DFT results

| crystal | symmetry | system | theory | remark | result |
|---|---|---|---|---|---|
| gaseous Hf(O)H2 | - | name: dihydridooxohafnium | ωB97M-V without VV10//ωB97X-D3(BJ) | not checked against measurements | rotationally averaged electronic polarisability in the static limit 6.93 Å3 |
| substitutional Ti on the Si site at the Si-terminated CoSi2(111)/Ta-terminated WC-type TaN(0001) coincidence interface | - | areal solute density 1/0.86 nm⁻², commensurate 7:12 surface cells, θ = 10.9°, ε(TaN) = -2.2%, -2.2% | RPBE | not checked against measurements; an idealized interface, with no sites tried inside the TaN | energy of the solute at its most stable segregation site minus that on a substitutional site in bulk CoSi2 -0.55 eV |
| the reaction Mo(CH2CHCHCH2)2(CH2CHCCH2)* → Mo(CH2CHCHCH2)2* + CH2CHCCH2* on Mo(110) | - | - | optB88-vdW//rev-vdW-DF2 | the same calculation in rev-vdW-DF2 missed its lab check; only an estimate, as no saddle converged; further bonds break past the saddle | reaction barrier measured from the adsorbed reactant 0.45 eV |
| wurtzite gallium mononitride | P63mc, No. 186 | Ni interstitial (Ni_i), charge +2, spin 1, about C3v symmetry, nucleus: Ga with 4 N at 1.94 to 1.99 Å, 3.79 Å from the atom with the most spin, mean of 3 alike | HSE06 | - | ⁶⁹Ga quadrupole coupling constant 10.3 MHz; electric field gradient asymmetry parameter 0.32; N↑ − N↓ in the atom's Voronoi cell 0.002 electrons; l = 1 component of the spin population in the atom's PAW sphere 0.001 electrons; Nd↑ − Nd↓ in the atom's PAW sphere 0.001 electrons |
| clean C54-TiSi2(001) slab | - | In atom (bonded to 3 C, and to 2 Si of the surface) of intact adsorbed InMe3, 0.64 nm⁻² coverage | r2SCAN+rVV10 | the thin slab distorts; the surface is metastable, as it has a lower form; at best metastable, as a reacted form is lower | In-C bond length (min) 2.19 Å; length of the longest indium–carbon bond 2.40 Å; smallest r(In–Si) to a substrate atom 2.84 Å; d_max(In–Si) to the surface 2.88 Å; height above the topmost non-hydrogen atom of the adsorbate-free surface 2.5 Å |
| α-quartz silicon(IV) oxide | P3221, No. 154 | defect pair of a substitutional Mg impurity at the Si site and a substitutional N impurity at the O site (MgSi–NO), charge 0, spin 1/2, about C1 symmetry, nucleus: O with 1 Si at 1.56 Å and 1 Mg at 1.85 Å, 2.85 Å from the atom with the most spin | DD-PBE0 on HSE06 geometries | - | ¹⁷O isotropic hyperfine coupling constant -3.49 MHz; ¹⁷O axial hyperfine parameter b with A∥ = a + 2b -2.40 MHz; ¹⁷O nuclear quadrupole coupling e²Qq/h -2.50 MHz; N↑ − N↓ in the atom's Voronoi cell 0.012 electrons |
| bare Pt(111) | - | MoCl5 adsorbed on a full inhibitor layer of (dimethylamino)trimethylsilane (bound by SiMe3(NMe2) → SiC5H14N* + ½ H2; 1.8 per nm²), 1.67 nm² cell | r2SCAN+rVV10 | not checked against measurements; the inhibitors move aside, over an unknown barrier | energy of molecular adsorption, with negative values meaning bound -2.14 eV |
| zinc-blende indium monophosphide | - | substitutional As impurity at the In site (AsIn), lowest-energy configuration for each charge state | DD-r2SCAN | - | principal value of the isotropic elastic dipole tensor, P, for q = +1 and EF = E_VBM (positive = expansive) -1.2 eV |
| gas-phase reaction SnH3(OEt) → SnH3 + OEt | - | - | a collision-limit estimate on ωB97M-V//PBE0-D3(BJ) | not checked against measurements | log10 k∞ (s⁻¹), upper bound, 200 °C -16.0; log10 k∞ (s⁻¹), upper bound, 300 °C -9.9; log10 k∞ (s⁻¹), upper bound, 400 °C -5.6 |
| pair of neutral Ne and Ta atoms in vacuum | - | ΔE = E_pair − ΣE_atom, lowest electronic state identified | scalar-relativistic r2SCAN | not checked against measurements | V(r = 0.6 Å) 577.5 eV; V(r = 0.7 Å) 325.8 eV |
| InGaZnO4 (amorphous, 6.9 surface OH per nm²) | - | surface Ga atom (bonded to 3 O, and to F of the adsorbate; 1.4 Å below the adsorbate-free surface's top heavy atom) beside intact adsorbed BF3, 0.86 nm⁻² coverage | r2SCAN ΔSCF on r2SCAN+rVV10 geometries | its lab check passed, but had no case like this; one small patch, and a learned potential made the glass; the surface is metastable, as it has a lower form; partly dissociated, with a bond stretched by over 18%; its calibration, in a metal, may not carry over; a bond of the surface opens | Ga 2p3/2 XPS binding energy referred to the vacuum level of the surface before adsorption and calibrated to a single measured peak 1122.77 eV |
| H at the asymmetric 104° grain boundary (2 -3 5)/(-1 0 -1) in MnP-type NiSi | - | lowest-energy configuration found, 3.16 solute atoms/nm² | r2SCAN | the solute changed the boundary's structure; may depend on the cell's size | nearest-neighbor H-Ni distance (shortest) 1.53 Å; mean net atomic charge of the H solutes from Bader analysis -0.38 e; average volume of Voronoi cells centered on H solute atoms 9.5 Å3 |
| reaction GeCl(OH)(g) + e⁻ → GeCl(g) + OH⁺(g) + 2e⁻ | - | - | r2SCAN-D4//ωB97X-D3(BJ) | not checked against measurements | Eth (thermochemical, 0 K) 17.38 eV |
| aqueous oxidation of the Si-As bond of Si(OH)3-AsH2 (a cluster model of arsenic-doped silicon) by peracetic acid | - | microsolvated by 3 additional H2O, c(etchant) = 1 mol/L, oxidation in multiple steps | LC-ωPBE-D3(BJ)/SMD//B3LYP-D4 | this method missed its lab check; B3LYP-D4 and ωB97M-V disagree, so the saddle may be misplaced | maximum Gibbs energy rise from the reactants or any minimum to a later transition state at 25 °C 104.2 kJ mol⁻¹; lg(k/s⁻¹) per bond from Eyring theory at 25 °C and c(etchant) = 1 mol/L -5.5 |
| aqueous conversion of [CeCl(H2O)7]²⁺ (square antiprismatic, doublet) to [CeCl(H2O)6]²⁺ (pentagonal bipyramidal, doublet) | - | atom balance closed with H2O(liq) | ωB97M-V/SMD//B3LYP-D4 with 12 explicit outer waters and a learned potential's vibrations | not checked against measurements; unsure by about 10 kJ/mol | ΔG°(25 °C) 12.0 kJ mol⁻¹ |
| Ca3Rh8B6 | Fmmm, No. 69 | relaxed using the r2SCAN functional, a the shortest axis and c the longest | r2SCAN+SOC + Boltzmann transport with a constant mean free path | the same calculation in r2SCAN missed its lab check | weak-field ordinary Hall coefficient at 295 K with the magnetic field along the a axis 8.14 ×10⁻¹⁰ m³/C; weak-field ordinary Hall coefficient at 295 K with the magnetic field along the b axis 1.02 ×10⁻¹⁰ m³/C; ordinary weak-field Hall coefficient at 295 K with the field along the c axis (negative for electron-like carriers) 1.39 ×10⁻¹⁰ m³/C; direction-averaged ordinary low-field Hall coefficient RH at 295 K (negative for electrons) 3.52 ×10⁻¹⁰ m³/C |
| interstitial N atom at the Σ9 (221)[1-10] symmetric tilt boundary of CsCl-structured NiAl | - | solute concentration at the boundary of 1 atom/0.74 nm² | RPBE | not checked against measurements | minimum segregation energy over all sites, referenced to an interstitial site in bulk NiAl (negative = attractive) -1.21 eV |
| F/Si(100)-(2×1) with F-Si-Si-F dimers | - | etch step (*O)2(*SiF)SiF + HF(g) → (*O)(*SiF)SiF2 + *OH (HF breaking the Si-O back bond; O inserted in two of its back bonds), 1.18 nm² surface cell | RPBE//r2SCAN+rVV10 | r2SCAN+rVV10 missed its lab check on barriers | activation barrier relative to the adsorbed reactants 0.85 eV; relative TS energy (separated reactants = 0) 0.93 eV; Ea,rev 1.15 eV; largest energy rise from any state to a later one on the reaction profile (overall barrier) 0.93 eV |
| amorphous WO3 with 4.1 OH/nm² (model of the native oxide on W) | - | reaction Ru(tmm)(CO)3 → C7H5O3Ru* + H* (by C-H scission; Ru(tmm)(CO)3 = tricarbonyl(trimethylenemethane)ruthenium), 1.46 nm² supercell | r2SCAN+rVV10 | one patch of a glass that a learned potential made | net Bader charge of the reacting O atom at the TS -1.16 e; net Bader charge of the reacting W atom at the TS 2.85 e; net Bader charge of the reacting C atom at the TS -0.60 e; net Bader charge of the reacting H atom at the TS 0.41 e |
| gas-phase dissociative ionization e⁻ + HNMe2 → NMe2 + H⁺ + 2 e⁻ | - | parent molecule: dimethylamine | B2GP-PLYP-D3(BJ)//ωB97X-D3(BJ) | this method's mean absolute error is over its lab check's limit | Eth (thermochemical, 0 K) 17.44 eV |
| H-covered AlN(0001)-2×2 with N adatoms | - | neutral P atom on N's site, 1.00 nm² supercell | HSE06-D3(BJ)//r2SCAN+rVV10 | its k-points omit Γ, so the gap may be too wide | calculated gap of the thin slab with its surface states (with P in an adatom's place) 4.31 eV; highest occupied level of the slab (with P in an adatom's place, relative to vacuum) -6.31 eV; lowest unoccupied level of the slab (with P in an adatom's place, relative to vacuum) -2.00 eV; calculated gap of the thin slab with its surface states (with P in the second atomic layer) 4.90 eV; highest occupied level of the slab (with P in the second atomic layer, relative to vacuum) -6.49 eV; lowest unoccupied level of the slab (with P in the second atomic layer, relative to vacuum) -1.59 eV |
| Si3N4(0001) (β phase, NH2: 6.0 nm⁻², NH: 6.0 nm⁻²) | - | N atom (in C4H13N2Si; bonded to 2 C and Si; one of 2 alike) of the adsorbed product of the step N-H* + SiH(NMe2)3 → N-SiH(NMe2)2* + HNMe2, 0.67 nm⁻² coverage | PBEsol ΔSCF on r2SCAN+rVV10 geometries | its lab check passed, but had no case like this; the product may have lower forms | N 1s XPS binding energy referred to the vacuum level of the surface before adsorption and calibrated to a single measured peak 402.78 eV; N 1s binding energy shift relative to the substrate peak 2.23 eV |
| F-covered amorphous HfO2 (6.7 F atoms/nm²) | - | ligand transfer F* + Hacac → acac* + HF, which hands acac to a top Hf atom (originally bonded to 5 F and 1 O), 1.19 nm² surface cell | RPBE//r2SCAN+rVV10 | not checked against measurements; one patch of a glass that a learned potential made; the surface is metastable, as it has a lower form | adsorption energy before reaction (negative if bound) -0.56 eV; reaction energy from the separated reactants to the adsorbed products, before desorption 0.06 eV; ΔE_rxn (separated reactants → separated products, lowest-energy surface configuration found) 0.15 eV |
| the reaction Rh(EtCp)(CO)2(g) + 2 N2O(g) → Rh(s) + cyclo[C(CHCH3)CHCHCHCH](g) + 2 CO2(g) + 1/2 H2(g) + 2 N2(g) | - | - | RPBE//rev-vdW-DF2 | this method missed its lab check, putting depositions too far uphill | reaction energy without zero-point or thermal corrections -4.51 eV; free energy change of the reaction at 200 °C, 1 bar of each gas -6.34 eV; free energy change of the reaction at 300 °C, 1 bar of each gas -6.67 eV; free energy change of the reaction at 400 °C, 1 bar of each gas -7.01 eV |
| O-covered RuAl(110) at a coverage of 16.0 O atoms/nm², starting from the clean surface | - | removal of one surface atom as RuO4(g), 1.00 nm² surface cell | RPBE//r2SCAN+rVV10 | not checked against measurements; a rebuilt layer, which a real surface needn't reach; an upper bound; r2SCAN+rVV10's magnetism here may be an artefact | ΔE_removal at the most favorable site found, with any ligands drawn from the surface 14.77 eV |
| trinickel aluminide | Pm-3m, No. 221 | Cl interstitial (Cl_i), lowest-energy site, Cl coordinated by 6 Ni | r2SCAN | run without spin, though r2SCAN would give the crystal moments; rough, from a coarse k-mesh | trace of the relaxation volume tensor 21.9 Å3 |
| conversion of adsorbed Ta(CH3)3Cl2 and adsorbed Al(CH3)2Cl into adsorbed Ta(CH3)3Cl and adsorbed Al(CH3)2Cl2 on Al-terminated Al3Ta(110) | - | - | optB88-vdW//rev-vdW-DF2 | this method puts whole depositions too far uphill; an adsorbed state has a lower form, perhaps behind a barrier | reaction energy with each species adsorbed separately -1.57 eV |
| gas-phase dissociative electron attachment e⁻ + Ga(allyl)3 → Ga(allyl)2 + allyl⁻ | - | - | B2GP-PLYP-D3(BJ)//ωB97X-D3(BJ) | not checked against measurements | Eth (thermochemical, 0 K) 2.01 eV |
| water-induced Si–N bond scission in aqueous Si(NH2)3-NHCH3 (a molecular model of SiCN) | - | neat H₂O, associative path, 3 added explicit H₂O | DLPNO-CCSD(T)/CBS//B3LYP-D4 plus ωB97M-V/SMD solvation | this method missed its lab check; the change with temperature is unreliable; ωB97M-V's Si-N barriers are far below those from measured etch rates | log10 of the per-bond transition state theory rate in s⁻¹ at 80 °C in pure H2O 1.1; log10 of the per-bond transition state theory rate in s⁻¹ at 160 °C in pure H2O 1.8 |
| pair of neutral In and Sn atoms in vacuum | - | head-on approach along the lowest potential curve found, at the stated c.m. energy | scalar-relativistic LDA | not checked against measurements | turning-point distance for a collision energy of 1 eV 2.039 Å; turning-point distance for a collision energy of 3 eV 1.929 Å; turning-point distance for a collision energy of 10 eV 1.731 Å; turning-point distance for a collision energy of 30 eV 1.498 Å; turning-point distance for a collision energy of 100 eV 1.229 Å; turning-point distance for a collision energy of 300 eV 0.983 Å |
| amorphous mixed oxide of indium, gallium and zinc in the atomic proportions 10:1:1 | - | O atom (of a hydroxyl; neighbours In at 2.08 Å (which has 5 O), In at 2.21 Å (6 O); H at 0.983 Å; 0.98 Å from the defect) at interstitial H (charge -1; as a hydroxyl; nearest metals In at 2.5 Å, In at 2.8 Å, In at 2.8 Å, Ga at 2.8 Å and Zn at 2.9 Å) | LAK ΔSCF on r2SCAN geometries | a learned potential made the glass; it may ionize in a larger cell; metals trap two of the electrons, and in HSE06 such forms are almost never as stable as charge +1; includes a lasting rearrangement of the glass; without the cell's charged background, about 0.2 eV higher per unit of positive charge | O 1s BE shift vs. mean O BE of the defect-free film 0.86 eV |
| wurtzite GaN with Zn on 12.5% of the cation sites and Sn on 12.5% of the cation sites | - | stress-free, one quasi-random Ga36Zn6Sn6N48 cell | r2SCAN+rVV10 | not checked against measurements | a-axis length 3.228 Å; lattice constant c 5.244 Å |